r2SCAN run on Li2BiSbO4 in P2/m finished: mean bond length between the O site and its 6 nearest neighbours = 2.356 angstrom
HSE06 run on Ba5SrO2Se4 in C2/m finished: mean bond length between the O site and its 6 nearest neighbours = 2.948 angstrom
r2SCAN run on Mg4GeS2O3 in Cm finished: mean bond length between the O site and its 6 nearest neighbours = 2.331 angstrom